Simulation summary

HNMe2 adsorbed on W(110), with half a layer of O in threefold hollows (2×1), molecularly adsorbed at 0.88 per nm² by rev-vdW-DF2 → shortest N_ads–W_surf bond distance 2.38 Å